{"formula": "Zn2HgS2Se", "sg": "P3m1, No. 156", "case": "selenium-site phosphorus (P_Se) (next to 4 Hg), 1 in 6", "xc": "DFT-PBE", "lattice parameter a [Å]": 3.980, "lattice parameter c [Å]": 20.18, "doped-site bond distance d_avg, averaged over the 4 nearest neighbours [Å]": 2.445, "ΔV_atom/V_atom [%]": -1.373}
{"formula": "copper indium tin phosphide CuInSn2P4", "sg": "I-4, No. 82", "case": "neutral indium-site vacancy (V_In), 32-atom cell, from the pure elements", "xc": "DFT-PBEsol", "formation energy E_f [eV]": 3.05}
{"formula": "gallium aluminum arsenide GaAlAs2", "sg": "P3m1, No. 156", "case": "aluminum-site magnesium (Mg_Al) (site 3 of 3), 1 in 9", "xc": "DFT-PBE", "remark": "doubtful: it includes the strain energy of another functional's geometry", "energy of substitution [eV]": 0.69}
{"formula": "barium molybdenum sulfide BaMoS4", "sg": "I41/a, No. 88", "xc": "DFT-PBEsol", "calculated minimum direct band gap [eV]": 0.996}